monoclinic FeNbTa$_{4}$ (space group #12) by r2SCAN+rVV10 (remark: doubtful: it includes the strain energy of another functional's geometry) => mixing enthalpy with respect to C2/m Ta$_{5}$Fe and C2/m Nb$_{5}$Fe -16.97 meV/atom